Calculations on inward diffusive transport of F at the mixed Si–Ti termination of TiSi(210) (axes b < c < a, 1.0 F atoms/nm², from its most stable site up to 2.15 Å deep to that 2.15 to 4.3 Å deep) with r2SCAN+rVV10 + harmonic transition-state theory on rescaled rev-vdW-DF2 geometries and vibrations (remark: not checked against measurements; a host atom moved far off its site; the saddle leads to a state with a displaced host atom) yield a log₁₀[k(200 °C)/s⁻¹] of 0.4, a log₁₀[k(300 °C)/s⁻¹] of 2.5 and a log₁₀[k(400 °C)/s⁻¹] of 4.0.